DFT results

1. erbium (#194): LAK (remark: 4f moments left out) spin magnetic moment of Er 0.38 Bohr magnetons; vs experiment: ordered moment 9 μB (hcp, for Er, neutron diffraction)